First-principles data

- graphitic BC₃ [#191]: r2SCAN+rVV10 density 1.84 g cm⁻³, E_hull (compound itself excluded from the hull) 245 meV atom⁻¹, cohesive energy per atom 7.15 eV/atom, DOS(EF) 0.03 per eV per atom